Within r²SCAN, niobium telluride (Nb5Te4) (I4/m) is found to have a D(E) averaged from about 0.2 eV below to about 0.2 eV above EF of 0.578 states/eV per atom. Ti2CN (R-3m) ((0001) plane strained biaxially by +0.75%) was studied in GGA-PBEsol, where its D(E) averaged from about 0.2 eV below to about 0.2 eV above EF equals 0.311 states/eV per atom and its average vF equals 6.256 10⁵ m/s. NbWS2Te2 (P3m1) (under uniaxial strain of -0.5% in the [1-100] direction) was studied in r²SCAN, where its D(E) averaged from about 0.2 eV below to about 0.2 eV above EF equals 0.608 states/eV per atom. Within GGA-PBE, Zr2Nb3CN4 (Immm) (-3% biaxial strain in the (001) plane, other dimensions held) (remark: doubtful: the k-mesh, or the interpolation on it, may be too coarse) is found to have a D(E) averaged from about 0.2 eV below to about 0.2 eV above EF of 0.387 states/eV per atom.